Calculations on Cd4Zn3S6Se [R3m] (-1% isotropic strain within the (0001) plane) with DFT (PBEsol) yield a volume of 22 Å³ per atom.

With DFT (r2SCAN), we obtain for CdY2Ag [P4/mmm] (-2.4% biaxial strain in the (001) plane) a volume of 25 Å³ per atom.

With DFT (PBEsol), we obtain for H4NF [P63mc] (at 12 GPa) a lowest optical phonon at the zone centre (negative if imaginary) of -114.8 cm⁻¹.

Calculations on BeZn4Te5 [I-4m2] with r2SCAN+D4 (remark: doubtful: it includes the strain energy of another functional's geometry) yield a formation energy of -0.5 eV per atom.

Calculations on monoclinic indium niobate with HSE12s+SOC yield a theoretical band gap of 5.2 eV.

With PBE0, we obtain for calcium titanate [R-3] a theoretical band gap of 6.3 eV. Measurements on CaTiO3 (Pnma) find a band gap of 3.62 eV.

Calculations on W5Mo [P-3m1] with DFT (r2SCAN) yield a resistivity times mean free path, ρλ (along c) of 8.314 10⁻¹⁶ Ω m².

With hybrid DFT (HSE06), we obtain for Cu2ZnGeSeS2Te [Cm] a theoretical band gap of 0.9 eV.

With DFT (PBEsol), we obtain for SrMg2Pb2 [I4/mmm] (remark: without LO-TO splitting) a highest zone-center phonon of 291 cm⁻¹.

With HISS, we obtain for Sr6Bi3I2Br [C2/m] a bulk modulus of 22 GPa.

Calculations on ScMg3AlO6 [R3m] with rigid-ion Morse (force field) yield a lowest optical phonon at the zone centre (negative if imaginary) of 70.35 cm⁻¹.

Calculations on Hf3ZrC4 [P4/mmm] with SCAN yield a formation energy of -1.1 eV per atom.

With PET-OMAD-S (machine-learned potential), we obtain for Lu3Zr2N4 [P-3m1] a volume of 14 Å³ per atom.

Calculations on GaAl2As3 [I-4m2] (+2% uniaxial deformation along [001]) with PBEsol+SOC yield a theoretical band gap of 1.1 eV.

Calculations on Ca2AgAuO4 [C2/m] with DFT (PBEsol) (remark: doubtful) yield an electron effective mass of 0.52 electron masses.

Calculations on Ba2TaSnO6 [P4/mmm] (+1.5% uniaxial deformation along [110]) with hybrid DFT (HSE06) yield a density of states within about 0.2 eV of the Fermi level of 0.076 states/eV per atom, an energy relative to the unstrained cell of 2.201 meV/atom and a uniaxial stress, positive in tension of 3.236 GPa.

Calculations on Ru3Ni [P-6m2] with PET-OMat-S (machine-learned potential) yield an elastic constant C44 of 112.9 GPa, a Poisson's ratio (Hill average) of 0.278, a longitudinal speed of sound in a polycrystal of 6.253 km/s, a transverse speed of sound in a polycrystal of 3.469 km/s and an elastic Debye temperature of 487.1 K.

Calculations on YRhAgZn [F-43m] with optB88-vdW yield a density of states within about 0.2 eV of the Fermi level of 0.578 states/eV per atom and a mean Fermi velocity of 5.500 10⁵ m/s.

With r2SCAN+D4, we obtain for AgBiF4 [I41/amd] a lowest optical phonon at the zone centre (negative if imaginary) of 65.95 cm⁻¹, a mean electronic relative permittivity of 3.192, a long-wavelength refractive index (mean over directions) of 1.787 and a birefringence (extraordinary less ordinary index) of 0.026.

Calculations on NaAgF2 [P2_1/m] (-1% uniaxial deformation along [100]) with evGW@r2SCAN yield a theoretical band gap of 4.1 eV.

With MACE-MPA-0 (machine-learned potential), we obtain for Nb4Ag3 [P6/mmm] (remark: without LO-TO splitting) a highest zone-center phonon of 250 cm⁻¹.

With MACE-MPA-0 (machine-learned potential), we obtain for TaNbVW [F-43m] a longitudinal speed of sound in a polycrystal of 4.674 km/s, a transverse speed of sound in a polycrystal of 1.883 km/s and an elastic Debye temperature of 249.5 K.

Calculations on SnGeSe4 [C2] (-2% uniaxial strain along [100]) with PET-OMat-S (machine-learned potential) yield a lowest optical phonon at the zone centre (negative if imaginary) of 41.94 cm⁻¹.

Calculations on Li2InAsS4 [I-42m] with PET-MAD-S 1.6 (machine-learned potential) yield a formation energy of -0.7 eV per atom.